Q: What does ωB97M-V/SMD//B3LYP-D4 give for the rupture of the Si–N linkage of Si(NHSiH3)2(NH2)-NHSiH3, a molecular model of silicon nitride, by F⁻ together with NH4⁺ in aqueous medium (extra explicit H2O: 3, etchant: 1 mol/L, preassociated, mechanism: associative) (remark: this method missed its lab check)?
A: The electronic energy of INT3 (adduct) relative to the separated reactants is -48.2 kJ/mol, the electronic energy of TS4 (Si–N bond cleavage) relative to the separated reactants is -38.3 kJ/mol and the electronic energy of the post-reactive complex measured from the reactants at infinite separation is -111.8 kJ/mol.

Task: estimate the ωB97M-V/SMD//B3LYP-D4 result for the aqueous cleavage of the Ge-O bond of Ge(GeH3)(OH)2-OGeH3 (a cluster model of germanium's native oxide) by HF (3 further explicit waters, etchant at 1 mol/L, associative path) (remark: this method missed its lab check).
Answer: electronic energy of INT3 (adduct) relative to the separated reactants -52.2 kJ/mol, electronic energy of TS4 (Ge–O bond cleavage) relative to the separated reactants -43.1 kJ/mol and electronic energy of the post-reactive complex measured from the reactants at infinite separation -48.1 kJ/mol

Task: estimate the ωB97M-V/SMD//B3LYP-D4 result for Si-O bond breaking in the Al silicate model anion SiF3-OAl(OH)3⁻ by OH⁻ in aqueous solution (3 additional explicit water molecules, 1 M etchant, associative mechanism) (remark: this method missed its lab check; continuum solvation is poor at so high a charge; includes the metal's uptake of water; the metal may hold too few waters; forms with a further bridge, which can be much lower, were left out).
Answer: electronic energy of INT3 (adduct) relative to the separated reactants -92.1 kJ/mol, electronic energy of the fourth transition state relative to the separated reactants (Si-O forms) -70.0 kJ/mol, relative electronic energy of intermediate 4 (adduct, separated reactants = 0) -91.4 kJ/mol, E(TS5) − E(separated reactants), H transfer -87.8 kJ/mol, electronic energy of adduct intermediate I5 measured from the separated-reactant limit -104.6 kJ/mol and TS6 electronic energy relative to the reactant asymptote, Si-O bond cleavage -84.3 kJ/mol

Q: What does ωB97M-V/SMD//B3LYP-D4 give for Si-N bond scission by aqueous HF in Si(NH2)2(OH)-NHSiH3 (a model cluster for Si3N4) (4 additional explicit water molecules, 1 M etchant, associative mechanism) (remark: this method missed its lab check)?
A: The electronic energy of INT3 (adduct) relative to the separated reactants is -86.4 kJ/mol, the electronic energy of TS4 (Si–N bond cleavage) relative to the separated reactants is -67.5 kJ/mol and the electronic energy of the post-reactive complex measured from the reactants at infinite separation is -142.6 kJ/mol.

Q: What does ωB97M-V/SMD//B3LYP-D4 give for the aqueous cleavage of the Si-O bond of SiF3-OSi(OH)3 (a cluster model of SiO2) by OH⁻ (6 further explicit waters, etchant at 1 mol/L, associative path) (remark: this method missed its lab check)?
A: The electronic energy of INT3 (adduct) relative to the separated reactants is -161.6 kJ/mol, the TS4 (2-fold H transfer) ΔEel vs. infinitely separated reactants is -118.1 kJ/mol, the relative electronic energy of intermediate 4 (adduct, separated reactants = 0) is -121.0 kJ/mol, the E(TS5) − E(separated reactants), H transfer is -118.7 kJ/mol, the electronic energy of adduct intermediate I5 measured from the separated-reactant limit is -133.6 kJ/mol and the electronic energy of the post-reactive complex measured from the reactants at infinite separation is -165.4 kJ/mol.

Q: What does ωB97M-V/SMD//B3LYP-D4 give for the aqueous etch step in which HF breaks the Si-N bond of SiF2-NH in silicon nitride modeled as the ring cluster SiF2NH(SiH2NH)3 (3 additional explicit water molecules, 1 M etchant, associative mechanism) (remark: this method missed its lab check)?
A: The electronic energy of INT3 (adduct) relative to the separated reactants is -68.7 kJ/mol, the relative electronic energy of intermediate 4 (adduct, separated reactants = 0) is -67.8 kJ/mol, the TS4 (3-fold H transfer) ΔEel vs. infinitely separated reactants is -45.1 kJ/mol, the electronic energy of adduct intermediate I5 measured from the separated-reactant limit is -135.3 kJ/mol, the electronic energy of the fifth saddle point (breaking of the silicon–nitrogen bond) measured from the separated-reactant limit is -89.1 kJ/mol and the electronic energy of the post-reactive complex measured from the reactants at infinite separation is -121.4 kJ/mol.

Q: What does ωB97M-V/SMD//B3LYP-D4 give for the cleavage of the Si–N bond by aqueous OH⁻ in the SiF3-N(CH3)2 cluster model of SiCN (3 additional explicit water molecules, 1 M etchant, associative mechanism) (remark: this method missed its lab check)?
A: The electronic energy of INT3 (adduct) relative to the separated reactants is -150.7 kJ/mol and the electronic energy of the post-reactive complex measured from the reactants at infinite separation is -194.7 kJ/mol.

Q: What does ωB97M-V/SMD//B3LYP-D4 give for Zr silicate Zr-O scission by HF2⁻ (Zr(OSiH3)2(OH)-OSiH3 cluster, aqueous phase) (explicit solvation by 3 further H2O, 1 mol dm⁻³ etchant, mechanism in which the metal first coordinates the new ligand) (remark: this method missed its lab check; includes the metal's uptake of water; the metal may hold too few waters; forms with a further bridge, which can be much lower, were left out)?
A: The ΔE_elec of I3 relative to the reactant asymptote, bond intact and a new group other than water on the metal is -161.1 kJ/mol, the electronic energy of TS4 (Zr–O bond cleavage) relative to the separated reactants is -126.9 kJ/mol and the electronic energy of the post-reactive complex measured from the reactants at infinite separation is -161.6 kJ/mol.